Computed values

At the vdW-DF2 level, an As-on-N substitution (site 5 of 5) in Ga₇AlN₅P₃ (P3m1) (1/15 substitution) shows a N(E) within ~0.4 eV of E_F of 0.048 states/eV per atom. At the HSE12s level, Ti3GeN2 (P63/mmc) shows a N(E) within ~0.4 eV of E_F of 0.353 states/eV per atom. At the AM05 level, Ga substituting for Sn in PdAu2Sn3 (R-3c) (16.7% Ga) shows a N(E) within ~0.4 eV of E_F of 0.366 states/eV per atom. According to GGA-PBEsol, a Zn-on-Pd substitution (site 2 of 5) in NbPd₁₂Al₃ (P4/mmm) (4.17% Zn-doped) has a N(E) within ~0.4 eV of E_F of 0.409 states/eV per atom. At the HSEsol level, Cu₃NiTe₄ (P4̄3m) shows a N(E) within ~0.4 eV of E_F of 0.498 states/eV per atom. At the r2SCAN+SOC level, a K-on-Zr substitution (site 1 of 4) in Zr₅Te₆ (P3̄m1) (1/15 substitution) shows a N(E) within ~0.4 eV of E_F of 0.661 states/eV per atom. At the r²SCAN level, SrY2S3 (P-3m1) shows a N(E) within ~0.4 eV of E_F of 0.304 states/eV per atom. At the HSE level, a Ni-on-Rh substitution (site 2 of 2) in NbRh (Pmma) (1/12 substitution) shows a N(E) within ~0.4 eV of E_F of 0.697 states/eV per atom. According to GGA-PBEsol, a neutral Pd vacancy in BaIr2PdGa4 (R-3m) (32-atom cell) has a N(E) within ~0.4 eV of E_F of 0.402 states/eV per atom. According to MS0, Ca₃Pd₂Au₇ (C2/m) has a N(E) within ~0.4 eV of E_F of 0.355 states/eV per atom. At the LDA level, TiMo₅Al₂ (R3̄m) shows a N(E) within ~0.4 eV of E_F of 1.122 states/eV per atom. According to GGA-PBEsol, BaLaTi₂N₅ (P4/mmm) has a N(E) within ~0.4 eV of E_F of 0.498 states/eV per atom. At the r2SCAN+rVV10 level, a neutral Zr vacancy in ZrNiInSe₃ (Cmcm) (36-atom supercell) shows a N(E) within ~0.4 eV of E_F of 0.574 states/eV per atom. According to BLYP, IrSn₂ (Fm3̄m) has a N(E) within ~0.4 eV of E_F of 0.454 states/eV per atom. At the rVV10 level, As substituting for S (site 4 of 7) in NbW3S7Se (Cm) (1 in 14) shows a N(E) within ~0.4 eV of E_F of 0.333 states/eV per atom. According to GGA-PBEsol, Zr3InN2 (P63/mmc) has a N(E) within ~0.4 eV of E_F of 0.482 states/eV per atom. At the r2SCAN+D3(BJ)-ATM level, a neutral Se-on-Te antisite defect in Cu₂HgSnSe₂Te₂ (Fmm2) (32-atom supercell) shows a N(E) within ~0.4 eV of E_F of 0.141 states/eV per atom. According to MVS, ScNi₂Al₃ (P6₃/mmc) has a N(E) within ~0.4 eV of E_F of 0.369 states/eV per atom. At the HSE level, Al substituting for Ge in FeNi2GeO6 (R3) (1 in 4) (remark: doubtful: the cell isn't fully relaxed) shows a N(E) within ~0.4 eV of E_F of 0.064 states/eV per atom, a spin polarisation of the electronic states near the Fermi level of 99.99 %, a net μ_spin per cell of 31 μ_B and a maximum site-projected spin moment of 4.145 μ_B. At the HSEsol level, In8N3As5 (I-4m2) shows a N(E) within ~0.4 eV of E_F of 0.130 states/eV per atom. At the r²SCAN level, a neutral Ti-on-Ta antisite (next to 1 Ti and 7 W) in TiTa6W5 (Immm) (24-atom cell) shows a N(E) within ~0.4 eV of E_F of 0.915 states/eV per atom. At the r²SCAN level, an O-on-F substitution in ordered Hf₀.₅Ti₀.₅F₃ (Fm3̄m) (16.7% O-doped) shows a N(E) within ~0.4 eV of E_F of 0.046 states/eV per atom, a spin polarisation of the electronic states near the Fermi level of 99.62 %, a net μ_spin per cell of 1 μ_B and a maximum site-projected spin moment of 0.729 μ_B. At the LDA level, a Cu-on-Mo substitution in MoAl₅ (P6₃22) (1/8 substitution) shows a N(E) within ~0.4 eV of E_F of 0.244 states/eV per atom. At the GGA-PBEsol level, a neutral Fe vacancy in Fe₃Al₂Si (P6₃/mmc) (36-atom supercell) shows a N(E) within ~0.4 eV of E_F of 0.663 states/eV per atom, a spin polarisation of the electronic states near the Fermi level of -31.74 %, a net μ_spin per cell of 23.16 μ_B and a maximum site-projected spin moment of 1.522 μ_B.